With HSE, we obtain for Ba3LaTa3O12 in R3m a theoretical band gap Eg of 4.77 eV.
With r2SCAN+U, we obtain for Mn5H2F8 in I41md a theoretical band gap Eg of 2.82 eV.
With HSE, we obtain for Rb2SbBrCl4 in P1 a theoretical band gap Eg of 4.12 eV.
Calculations on GdRh5In4 in P4/m with r²SCAN yield a theoretical band gap Eg of 0.00 eV.
In the lab, GaO(OH) (α, Pnma) shows an optical gap of 5.27 eV (direct allowed transition, sol-gel dip-coated film on quartz, UV-VIS absorption). Calculations on β-GaO(OH) with r2SCAN+U yield a theoretical band gap Eg of 4.09 eV.
Calculations on NaLa2(CO3)3F in P-6m2 with DD-r2SCANH with spin-orbit coupling yield a theoretical band gap Eg of 8.17 eV.
With HSE, we obtain for Mg2HgZnPo4 in I-4 a theoretical band gap Eg of 0.72 eV.
With r2SCANh, we obtain for Tl2PtS2 in Pbam a theoretical band gap Eg of 0.54 eV.